Computed values

Mo2MnBaO8 (R-3, #148) by r2SCAN+U shifted to the HSE06 gap → n_∞ 2.04, optical dielectric constant 4.14, index of refraction n for 589 nm light 2.09, optical birefringence (λ → ∞) 0.058, refractive-index anisotropy at 589 nm 0.068, Abbe number (ν_d) 24
BiInTi (Fddd, #70) by r2SCAN meta-GGA → maximum ρλ over the transport axes 37.3 ×10⁻¹⁶ Ω m²